First-principles data

Formula & Space group & System & Theory & V/N [Å³ per atom] \\
\hline
CaCdF$_4$ & #166 & +0.75% biaxial strain parallel to (10$\bar{1}$0) & DFT-LDA & 12.5 \\